{"compound": "Y₂SrBaO₅", "space_group": "P1̄", "system": "-1.5% biaxial strain in the (001) plane", "method": "hybrid DFT (HSE06)", "computed E_gap [eV]": 4.54}
{"compound": "InNaGeS₄", "space_group": "I4̄", "method": "hybrid DFT (HSE06)", "E_f [eV/atom]": -0.74}
{"compound": "Cu2ZnSnS2Se2", "space_group": "P1", "system": "P1 order with 50% unlike pairs", "method": "hybrid DFT (HSE06)", "computed E_gap [eV]": 0.79}
{"compound": "4H-GeC", "system": "-4.5% uniaxial strain along [0001], other dimensions held", "method": "DFT (LDA)", "computed E_gap [eV]": 1.70}
{"compound": "Ru₅HfSi₄", "space_group": "P4/mmm", "method": "MACE-MPA-0 (machine-learned potential)", "c44 [GPa]": 71.07, "polycrystalline Poisson's ratio ν (Hill average)": 0.329, "polycrystalline P-wave velocity [km/s]": 6.195, "v_t (polycrystal) [km/s]": 3.126, "elastic Debye temperature θ_D [K]": 438.4}
{"compound": "AlIn₃NP₃", "space_group": "P3m1", "method": "LAK", "computed E_gap [eV]": 0.00}
{"compound": "Al₄Ga₃InN₈", "space_group": "P3m1", "system": "+1.5% uniaxial strain along [0001]", "method": "hybrid DFT (HSE06)", "computed minimum direct band gap [eV]": 2.454, "hole effective mass (harmonic mean over directions) [m_0]": 0.796, "E_strain [meV/atom]": 2.782, "σ_uniaxial (tensile > 0) [GPa]": 6.671}
{"compound": "BaBiCuTe3", "space_group": "Cmcm", "method": "DFT (r2SCAN)", "V/N [Å³ per atom]": 32.3}